DFT results

## HgAsP (R3m), (11-20) slab, 7.0 Å film
hybrid DFT (HSE06) results
remark: doubtful: it includes the strain energy of another functional's geometry
surface formation energy: 0.34 J/m^2

## lithium thallium chloride Li2TlCl3 (Immm), (010) slab, 12.8 Å film
DFT (r2SCAN) results
surface formation energy: 0.16 J/m^2

## titanium iridium germanide TiIrGe (Pnma), (001) slab, 11.0 Å film
DFT (r2SCAN) results
surface formation energy: 2.21 J/m^2

## intermetallic W2RuIr4Cu (P3m1), (11-20) slab, 5.5 Å film
hybrid DFT (HSE06) results
remark: doubtful: it includes the strain energy of another functional's geometry
surface formation energy: 3.22 J/m^2